Computed values

Q: What does r2SCAN+U give for NaMnSi2O6 (space group C2/c)?
A: The net magnetic moment μ is 0.40 μ_B/atom.

Q: What does r²SCAN give for Zn3Ca (space group Cmcm, no. 63)?
A: The theoretical density is 5.04 g/cm3, the E_coh per atom is 1.89 eV/atom and the electronic density of states at the Fermi level N(E_F) is 0.472 per eV per atom.